Formula; Space group; System; Method; Strain normal to the (11-20) plane [%]
Sn3SiGe4; P3m1; -1% biaxial strain in the (11-20) plane; DFT (PBE); 1.223
α-Si3N4; P31c; -0.5% biaxial strain in the (11-20) plane; DFT (PBEsol); 0.343
hcp Mg; P63/mmc; -1.2% biaxial strain in the (11-20) plane; DFT (PBEsol); 0.887
In2PSb; R3m; +1.6% biaxial strain in the (11-20) plane; DFT (PBEsol); -1.143
B2CS; R3m, no. 160; +2.4% biaxial strain parallel to (11-20); DFT (PBEsol); -0.654
ScLu2YO6; R3, no. 146; -0.5% biaxial strain parallel to (11-20); DFT (r2SCAN); 0.312
CaCu5-type Co5La; -; +0.8% biaxial strain parallel to (11-20); DFT (PBEsol); -1.099
Ta3MoVC5; R3m; +0.5% biaxial strain in the (11-20) plane; DFT (PBE); -0.310
CoTiSi; P-62m, no. 189; -2.4% biaxial strain parallel to (11-20); DFT (PBE); 2.061
W3Mn3Pt2; P-6m2; -1.5% biaxial strain in the (11-20) plane; DFT (PBEsol); 1.555
VTiBa2S6; P-3m1, no. 164; +1.5% biaxial strain parallel to (11-20); DFT (LDA); -0.959
NbTaCN; P3m1, no. 156; +2.4% biaxial strain parallel to (11-20); DFT (PBEsol); -2.952
AlGa3N2P2; P3m1, no. 156; +2% biaxial strain parallel to (11-20); DFT (PBEsol); -1.521
TlBPAs; R3m, no. 160; -2% biaxial strain parallel to (11-20); DFT (PBEsol); 2.014
Nb2Li16N8O; R-3, no. 148; +1.5% biaxial strain parallel to (11-20); DFT (PBE); -0.851
SnSi2Ge3; P3m1, no. 156; -2.4% biaxial strain parallel to (11-20); DFT (PBE); 1.539
YIn2ScN4; P3m1, no. 156; -3% biaxial strain parallel to (11-20); DFT (r2SCAN); 3.548
TiHf2Se6; P-3m1, no. 164; +2.4% biaxial strain parallel to (11-20); PBE+D3(BJ); -0.611
ZnCdS2; P3m1, no. 156; -3% biaxial strain parallel to (11-20); DFT (PBEsol); 3.480
gallium(II) selenide (GaSe); P63/mmc, no. 194; +1% biaxial strain parallel to (11-20); DFT (PBE); -0.664
Sn2CdMgO6; R3, no. 146; -1.5% biaxial strain parallel to (11-20); DFT (PBE); 1.134
GaScO3; P63/mmc, no. 194; -2.4% biaxial strain parallel to (11-20); DFT (r2SCAN); 2.519
GeSi3C3Sn; P3m1, no. 156; +2.4% biaxial strain parallel to (11-20); DFT (PBE); -1.165
ZnMgO2; P3m1, no. 156; +0.75% biaxial strain parallel to (11-20); DFT (PBE); -0.733
Al4YTb; P6/mmm, no. 191; +1.2% biaxial strain parallel to (11-20); DFT (PBEsol); -0.583
manganese bismuth (MnBi); P63/mmc, no. 194; -1.5% biaxial strain parallel to (11-20); DFT (LDA); 1.254
Zn2STe; P3m1, no. 156; -0.75% biaxial strain parallel to (11-20); DFT (PBEsol); 0.636
Ta3SnS6; P63/mcm; +2% biaxial strain in the (11-20) plane; DFT (PBEsol); -0.777
NiPdCo; P3m1, no. 156; +1.5% biaxial strain parallel to (11-20); DFT (PBEsol); -1.028
hcp zinc; P63/mmc, no. 194; +1.5% biaxial strain parallel to (11-20); DFT (PBEsol); -0.541
Sc2Zn2O5; P63/mmc, no. 194; -2.25% biaxial strain parallel to (11-20); DFT (PBE); 2.314
Al2PBi; R3m, no. 160; +0.75% biaxial strain parallel to (11-20); DFT (PBE); -0.470